First-principles data

orthorhombic Se4SnTi (Imma) / PBE / electronic density of states near the Fermi level (within about 0.4 eV) 0.392 states/eV per atom
Nb5Ge3 (I4/mcm) / LDA (VWN) / electronic density of states near the Fermi level (within about 0.4 eV) 0.454 states/eV per atom